Simulation summary

| Compound | Symmetry | System | Method | Result |
|---|---|---|---|---|
| Bi2Te3-type In2Te3 | R-3m | +2.4% uniaxial strain along [0001] | rVV10 | lowest optical phonon at the zone centre (negative if imaginary) -26.83 cm⁻¹ |
| monoclinic HfMoTaW | No. 6 | using the TiTaWMo cell parameters | HSE12s | density of states within about 0.2 eV of the Fermi level 0.760 states/eV per atom; mean Fermi velocity 5.014 10⁵ m/s |